{"formula": "Sc8Pt4Cu2ZnCd", "sg": "P2/m", "xc": "r2SCAN", "mean Zn–neighbor distance (8 nearest neighbors) [angstrom]": 2.870, "mean Cd–neighbor distance (8 nearest neighbors) [angstrom]": 2.929}